{"compound": "CO adlayer on Si-terminated TaSi2(10-12)", "system": "surface cell area 1.53 nm²", "method": "rev-vdW-DF2", "remark": "not checked against measurements; at best metastable in rev-vdW-DF2; lies above a mixture of thinner and denser layers in rev-vdW-DF2", "integral adsorption energy per adsorbate at 11.8 nm⁻² (negative if bound) [eV]": -0.77}
{"compound": "adsorption layer of CO on the molybdenum/nitrogen-terminated (001) facet of beta-phase Mo2N", "system": "surface cell area 1.08 nm²", "method": "optB88-vdW//rev-vdW-DF2", "remark": "not checked against measurements; the surface itself rearranges; a forced packing, past saturation", "integral adsorption energy per adsorbate at 16.7 nm⁻² (negative if bound) [eV]": -0.77}
{"compound": "an adlayer of CO on Rh(111)", "system": "1.01 nm² cell", "method": "RPBE//rev-vdW-DF2", "remark": "lies above a mixture of thinner and denser layers in rev-vdW-DF2", "integral adsorption energy per adsorbate at 13.9 nm⁻² (negative if bound) [eV]": -0.92}
{"compound": "an adlayer of NO on N/Ti-terminated TiN(100)", "system": "1.07 nm² cell", "method": "RPBE//rev-vdW-DF2", "remark": "not checked against measurements", "integral adsorption energy per adsorbate at 16.8 nm⁻² (negative if bound) [eV]": -0.51}
{"compound": "an adlayer of NH3 on Si-terminated NbSi2(10-12)", "system": "1.53 nm² cell", "method": "rev-vdW-DF2", "remark": "not checked against measurements", "integral adsorption energy per adsorbate at 0.7 nm⁻² (negative if bound) [eV]": -0.90}
{"compound": "AlF adsorbed on Al/Rh-terminated RhAl(110)", "system": "surface cell area 1.01 nm²", "method": "rev-vdW-DF2", "remark": "not checked against measurements; the surface itself rearranges", "integral adsorption energy per adsorbate at 8.9 nm⁻² (negative if bound) [eV]": -2.78}
{"compound": "an adlayer of NH3 on Al/Ni-terminated NiAl(110)", "system": "0.94 nm² cell", "method": "RPBE//rev-vdW-DF2", "remark": "not checked against measurements", "integral adsorption energy per adsorbate at 1.1 nm⁻² (negative if bound) [eV]": -0.48, "integral adsorption energy per adsorbate at 2.1 nm⁻² (negative if bound) [eV]": -0.39, "integral adsorption energy per adsorbate at 3.2 nm⁻² (negative if bound) [eV]": -0.30, "integral adsorption energy per adsorbate at 4.3 nm⁻² (negative if bound) [eV]": -0.23, "integral adsorption energy per adsorbate at 5.3 nm⁻² (negative if bound) [eV]": -0.08, "integral adsorption energy per adsorbate at 6.4 nm⁻² (negative if bound) [eV]": 0.02}
{"compound": "nickel (111) surface with adsorbed N(CH3)3", "system": "surface cell area 0.85 nm²", "method": "optB88-vdW//rev-vdW-DF2", "remark": "not checked against measurements", "integral adsorption energy per adsorbate at 1.2 nm⁻² (negative if bound) [eV]": -1.20, "integral adsorption energy per adsorbate at 2.4 nm⁻² (negative if bound) [eV]": -0.98}
{"compound": "an adlayer of CO on Mo/Si-terminated tetragonal MoSi2(110)", "system": "1.25 nm² cell", "method": "r2SCAN+rVV10//rev-vdW-DF2", "remark": "not checked against measurements", "integral adsorption energy per adsorbate at 0.8 nm⁻² (negative if bound) [eV]": -2.08, "integral adsorption energy per adsorbate at 2.4 nm⁻² (negative if bound) [eV]": -2.11, "integral adsorption energy per adsorbate at 5.6 nm⁻² (negative if bound) [eV]": -2.14, "integral adsorption energy per adsorbate at 6.4 nm⁻² (negative if bound) [eV]": -1.95, "integral adsorption energy per adsorbate at 8.0 nm⁻² (negative if bound) [eV]": -1.64, "integral adsorption energy per adsorbate at 11.2 nm⁻² (negative if bound) [eV]": -1.25}
{"compound": "ruthenium (0001) surface with adsorbed AlCl", "system": "surface cell area 1.02 nm²", "method": "r2SCAN+rVV10//rev-vdW-DF2", "remark": "not checked against measurements; at best metastable in rev-vdW-DF2; a forced packing, past saturation", "integral adsorption energy per adsorbate at 13.8 nm⁻² (negative if bound) [eV]": -2.62}
{"compound": "molybdenum (321) surface with adsorbed NH3", "system": "surface cell area 1.11 nm²", "method": "optB88-vdW//rev-vdW-DF2", "remark": "at best metastable in rev-vdW-DF2", "integral adsorption energy per adsorbate at 9.0 nm⁻² (negative if bound) [eV]": -0.66}
{"compound": "overlayer of CH3 on the TiSi2(131) slab terminated by both Si and Ti atoms (Strukturbericht C54, bulk axes a < b < c)", "system": "surface cell area 1.11 nm²", "method": "RPBE//rev-vdW-DF2", "remark": "not checked against measurements; the surface itself rearranges; at best metastable in rev-vdW-DF2; a forced packing, past saturation", "integral adsorption energy per adsorbate at 12.7 nm⁻² (negative if bound) [eV]": -0.74}
{"compound": "an adlayer of NH3 on Si-terminated PtSi(011) (axes b < a < c)", "system": "1.58 nm² cell", "method": "RPBE//rev-vdW-DF2", "remark": "not checked against measurements", "integral adsorption energy per adsorbate at 0.6 nm⁻² (negative if bound) [eV]": -0.78, "integral adsorption energy per adsorbate at 2.5 nm⁻² (negative if bound) [eV]": -0.55, "integral adsorption energy per adsorbate at 3.8 nm⁻² (negative if bound) [eV]": -0.31, "integral adsorption energy per adsorbate at 5.1 nm⁻² (negative if bound) [eV]": -0.14}
{"compound": "tungsten (110) surface with adsorbed AlCl", "system": "surface cell area 1.14 nm²", "method": "optB88-vdW//rev-vdW-DF2", "remark": "not checked against measurements", "integral adsorption energy per adsorbate at 0.9 nm⁻² (negative if bound) [eV]": -2.75, "integral adsorption energy per adsorbate at 7.0 nm⁻² (negative if bound) [eV]": -2.98, "integral adsorption energy per adsorbate at 8.8 nm⁻² (negative if bound) [eV]": -2.96, "integral adsorption energy per adsorbate at 10.5 nm⁻² (negative if bound) [eV]": -2.87, "integral adsorption energy per adsorbate at 12.3 nm⁻² (negative if bound) [eV]": -2.41}
{"compound": "an adlayer of NO on Ni/Si-terminated NiSi(111)", "system": "1.16 nm² cell", "method": "RPBE//rev-vdW-DF2", "remark": "not checked against measurements", "integral adsorption energy per adsorbate at 0.9 nm⁻² (negative if bound) [eV]": -1.91}
{"compound": "CH3 on Si-terminated t-WSi2(112)", "system": "surface cell area 1.24 nm²", "method": "optB88-vdW//rev-vdW-DF2", "remark": "not checked against measurements", "integral adsorption energy per adsorbate at 0.8 nm⁻² (negative if bound) [eV]": -2.87, "integral adsorption energy per adsorbate at 3.2 nm⁻² (negative if bound) [eV]": -2.82, "integral adsorption energy per adsorbate at 4.8 nm⁻² (negative if bound) [eV]": -2.77}
{"compound": "iridium (111) surface with adsorbed NH3", "system": "surface cell area 1.03 nm²", "method": "r2SCAN+rVV10//rev-vdW-DF2", "integral adsorption energy per adsorbate at 7.8 nm⁻² (negative if bound) [eV]": -0.74}
{"compound": "NO* on Ni-terminated δ-Ni2Si(100) (b < a < c)", "system": "surface cell area 1.05 nm²", "method": "optB88-vdW//rev-vdW-DF2", "remark": "not checked against measurements; the surface itself rearranges", "integral adsorption energy per adsorbate at 11.5 nm⁻² (negative if bound) [eV]": -1.53, "integral adsorption energy per adsorbate at 13.4 nm⁻² (negative if bound) [eV]": -1.43}
{"compound": "an adlayer of CO on Co/Si-terminated CoSi2(110)", "system": "1.21 nm² cell", "method": "rev-vdW-DF2", "remark": "not checked against measurements; the surface itself rearranges; a forced packing, past saturation", "integral adsorption energy per adsorbate at 13.2 nm⁻² (negative if bound) [eV]": -0.77}
{"compound": "CH3 adlayer on Al-terminated Al3Ta(110)", "system": "surface cell area 1.4 nm²", "method": "rev-vdW-DF2", "remark": "not checked against measurements; the surface itself rearranges; at best metastable in rev-vdW-DF2", "integral adsorption energy per adsorbate at 10.0 nm⁻² (negative if bound) [eV]": -1.68}
{"compound": "an adlayer of AlCl on Al-terminated θ-CuAl2(001)", "system": "1.46 nm² cell", "method": "r2SCAN+rVV10//rev-vdW-DF2", "remark": "not checked against measurements; at best metastable in rev-vdW-DF2", "integral adsorption energy per adsorbate at 10.9 nm⁻² (negative if bound) [eV]": -2.00}
{"compound": "adsorbed CH3 on the Ru/Si-terminated (110) surface of CsCl-type RuSi", "system": "surface cell area 0.97 nm²", "method": "r2SCAN+rVV10//rev-vdW-DF2", "remark": "not checked against measurements", "integral adsorption energy per adsorbate at 10.3 nm⁻² (negative if bound) [eV]": -1.45}
{"compound": "adsorbed CO on Si-terminated IrSi(011), with lattice axes ordered b < a < c", "system": "surface cell area 1.57 nm²", "method": "r2SCAN+rVV10//rev-vdW-DF2", "remark": "not checked against measurements; lies above a mixture of thinner and denser layers in rev-vdW-DF2", "integral adsorption energy per adsorbate at 6.4 nm⁻² (negative if bound) [eV]": -1.40, "integral adsorption energy per adsorbate at 7.6 nm⁻² (negative if bound) [eV]": -1.30}
{"compound": "copper (111) surface with adsorbed AlCl", "system": "surface cell area 0.9 nm²", "method": "optB88-vdW//rev-vdW-DF2", "remark": "not checked against measurements; at best metastable in rev-vdW-DF2", "integral adsorption energy per adsorbate at 8.9 nm⁻² (negative if bound) [eV]": -2.25}
{"compound": "platinum (111) surface with adsorbed AlCl", "system": "surface cell area 1.29 nm²", "method": "rev-vdW-DF2", "remark": "not checked against measurements", "integral adsorption energy per adsorbate at 12.4 nm⁻² (negative if bound) [eV]": -2.75}
{"compound": "an adlayer of CO on N-terminated ε-TaN(10-11)", "system": "1.12 nm² cell", "method": "rev-vdW-DF2", "remark": "not checked against measurements", "integral adsorption energy per adsorbate at 14.3 nm⁻² (negative if bound) [eV]": -0.90}
{"compound": "NO adsorbed on Hf/N-terminated HfN(100)", "system": "surface cell area 1.03 nm²", "method": "rev-vdW-DF2", "remark": "not checked against measurements", "integral adsorption energy per adsorbate at 1.0 nm⁻² (negative if bound) [eV]": -2.98, "integral adsorption energy per adsorbate at 1.9 nm⁻² (negative if bound) [eV]": -2.97, "integral adsorption energy per adsorbate at 2.9 nm⁻² (negative if bound) [eV]": -2.97, "integral adsorption energy per adsorbate at 3.9 nm⁻² (negative if bound) [eV]": -2.88, "integral adsorption energy per adsorbate at 4.9 nm⁻² (negative if bound) [eV]": -2.72}
{"compound": "an adlayer of CH3 on Sc/Si-terminated ScSi(010) (axes c < a < b)", "system": "1.16 nm² cell", "method": "r2SCAN+rVV10//rev-vdW-DF2", "remark": "not checked against measurements", "integral adsorption energy per adsorbate at 0.9 nm⁻² (negative if bound) [eV]": -2.22, "integral adsorption energy per adsorbate at 3.4 nm⁻² (negative if bound) [eV]": -2.25, "integral adsorption energy per adsorbate at 5.2 nm⁻² (negative if bound) [eV]": -2.05, "integral adsorption energy per adsorbate at 6.9 nm⁻² (negative if bound) [eV]": -1.95, "integral adsorption energy per adsorbate at 8.6 nm⁻² (negative if bound) [eV]": -1.76, "integral adsorption energy per adsorbate at 13.8 nm⁻² (negative if bound) [eV]": -1.07}
{"compound": "C6H6 adlayer on Al-terminated Al3Ti(110)", "system": "surface cell area 1.4 nm²", "method": "optB88-vdW//rev-vdW-DF2", "remark": "not checked against measurements; the surface itself rearranges; at best metastable in rev-vdW-DF2; a forced packing, past saturation", "integral adsorption energy per adsorbate at 4.3 nm⁻² (negative if bound) [eV]": 1.08}
{"compound": "PF3 adlayer on Si-terminated NiSi2(111)", "system": "surface cell area 1.15 nm²", "method": "RPBE//rev-vdW-DF2", "remark": "not checked against measurements", "integral adsorption energy per adsorbate at 1.7 nm⁻² (negative if bound) [eV]": 0.38, "integral adsorption energy per adsorbate at 2.6 nm⁻² (negative if bound) [eV]": 0.35}
{"compound": "N(CH3)3/γ-TiAl(110) (Al-terminated)", "system": "surface cell area 1.37 nm²", "method": "rev-vdW-DF2", "remark": "not checked against measurements", "integral adsorption energy per adsorbate at 0.7 nm⁻² (negative if bound) [eV]": -1.06, "integral adsorption energy per adsorbate at 1.5 nm⁻² (negative if bound) [eV]": -1.01, "integral adsorption energy per adsorbate at 2.2 nm⁻² (negative if bound) [eV]": -0.91, "integral adsorption energy per adsorbate at 2.9 nm⁻² (negative if bound) [eV]": -0.79}
{"compound": "PF3 adsorbed on Al/Co-terminated CoAl(110)", "system": "surface cell area 0.91 nm²", "method": "r2SCAN+rVV10//rev-vdW-DF2", "remark": "not checked against measurements; the slab's lower magnetic state isn't used", "integral adsorption energy per adsorbate at 1.1 nm⁻² (negative if bound) [eV]": -2.37, "integral adsorption energy per adsorbate at 2.2 nm⁻² (negative if bound) [eV]": -2.40, "integral adsorption energy per adsorbate at 3.3 nm⁻² (negative if bound) [eV]": -2.39, "integral adsorption energy per adsorbate at 4.4 nm⁻² (negative if bound) [eV]": -2.39}